Simulation summary

[DFT (r2SCAN)] BaIn6Mg2Sr (C222, no. 21), biaxially strained by -4.5% in the (001) plane, cell otherwise fixed: calculated VBM–CBM gap = 0.00 eV
[mBEEF] CrVO4-type InO4V: calculated VBM–CBM gap = 3.52 eV
[PBEsol+SOC] FePb (P6/mmm, no. 191), parallel magnetic moments: calculated VBM–CBM gap = 0.00 eV
[hybrid DFT (HSE06)] Co3FePd (P-1, no. 2), P-1 ordered phase, 62% dissimilar pairs: calculated VBM–CBM gap = 0.00 eV
[HSE06+D3] C2H5F6N2Bi (P2_1/c, no. 14): calculated VBM–CBM gap = 4.67 eV
[hybrid DFT (HSE06)] Sb4Ta2O11 (P-1), +3% biaxial strain in the (001) plane: calculated VBM–CBM gap = 3.88 eV
[hybrid DFT (HSE06)] Bi2FeNaO6 (R3, no. 146): calculated VBM–CBM gap = 1.50 eV
[DFT (r2SCAN)] Cu2GeTe4Zn (Ama2, no. 40), under uniaxial strain of -0.75% in the [010] direction: calculated VBM–CBM gap = 0.00 eV
[HISS] HfN4VZr2 (C2, no. 5), ↑↓↑↓ spin stacking of (110) planes: calculated VBM–CBM gap = 0.00 eV
[TPSS] ZnSbAs (P213), at 1 GPa: calculated VBM–CBM gap = 0.00 eV
[SCAN+rVV10] Pt7Rh2 (Fmmm, no. 69), with the lattice vectors of Co2Pt7: calculated VBM–CBM gap = 0.00 eV
[hybrid DFT (HSE06)] Rh3Ta (P6_3/mmc, no. 194): calculated VBM–CBM gap = 0.00 eV